Compound, Symmetry, Case, Method, Remark, Result
KBe2BO3F2, R32, -1.5% biaxial strain in the (10-10) plane, PBEsol, without LO-TO splitting, top optical phonon 1319 cm-1
Ba2HfO6Pd, "Fm-3m, #225", -, PBEsol, -, volume 13.3 Å³/atom
Mo3PtSe8, "R-3, #148", -, r²SCAN, -, net moment 0.35 μB/atom
Ca4NSbTe, "Cmcm, #63", -, r²SCAN, -, energy of formation -1.45 eV/atom
Zr2Ti3MoC6, P4/mmm, -, optB86b-vdW, -, density of states within about 0.4 eV of the Fermi level 0.339 states/eV per atom
SSe2TeZn4, "I-42m, #121", -3% uniaxial strain along [001], r²SCAN, -, static permittivity 9.7
P3W2, "P-6m2, #187", -, HSE12s, -, bulk modulus 210 GPa
KNa2Sb, "Fm-3m, #225", "+1.6% biaxial strain in the (001) plane, other dimensions held", PBEsol, -, "energy relative to the unstrained cell 1.615 meV/atom; mean in-plane stress, positive in tension 0.697 GPa"
Al3AsInPSb2, "Cm, #8", -, HSE06, -, calculated band gap 1.12 eV
Y6AlGaN2, Fm-3m, -, LDA, -, calculated band gap 0.00 eV
As2BaCdSr, "Cmc21, #36", -, PBEsol, doubtful, mean electronic relative permittivity 11.04; mean lattice thermal conductivity at 300 K 1.886 W/(m K); mean lattice thermal conductivity at 300 K with a single isotope of each element 1.891 W/(m K); long-wavelength refractive index (mean over directions) 3.323
As2KMg2Rb, "P4mm, #99", -, PBEsol, -, lowest optical phonon at the zone centre (negative if imaginary) 78.61 cm⁻¹
HfPtSTe5Zr, "Cm, #8", -, rVV10, doubtful: the gap is so narrow that the bands may be crossed or inverted, calculated band gap 0.07 eV
As2SSe2, R-3m, +1.5% biaxial strain in the (0001) plane, CHGNet 0.3.0+D3(BJ) (machine-learned potential), without LO-TO splitting, top optical phonon 206 cm-1
Be2SnSiAs4, I-4, -0.8% biaxial strain in the (110) plane, GW (G₀W₀@r²SCAN), -, calculated band gap 1.32 eV
BrCaI2K, "Cmcm, #63", -, optB88-vdW, doubtful: it includes the strain energy of another functional's geometry, energy of mixing from KCaBr3 and KCaI3 in the Cmcm structure -3.214 meV/atom